First-principles data

Task: estimate the DFT (r2SCAN) result for RbW₂O₆ (R3m).
Answer: heat of formation -2.32 eV/atom

Q: What does DFT (r2SCAN) give for Na₃CuO₂ (Ibam)?
A: The bulk elastic modulus is 57 GPa.

Task: estimate the DFT (r2SCAN) result for the (211) surface of In2O3 (Pbcn).
Answer: surface energy γ 1.41 J/m2

Task: estimate the hybrid DFT (HSE06) result for Cu2Ga2Se3S (C2).
Answer: net magnetization 0.00 μB per atom

Task: estimate the DFT (r2SCAN) result for the (10-10) surface of V2AlN (P63/mmc).
Answer: work function φ 3.99 eV

Q: What does derived from displacements and Berry phases for the dielectric response (r²SCAN) give for Mg₂VO₃ (P-3m1)?
A: The lowest polar transverse optical phonon frequency ωTO is 388 cm-1.

Q: What does r²SCAN+U give for Ba₂Co₂AlF₁₁ (P3₂) (remark: the magnetic order is undecided)?
A: The largest atomic magnetic moment is 2.60 μ_B, the magnetization is 0.00 T and the energy by which FM order is favored over the best competing order is -1 meV per magnetic atom.

Q: What does r²SCAN+rVV10 give for BaBi₃ (Pm-3m)?
A: The net magnetization is 0.00 μB per atom.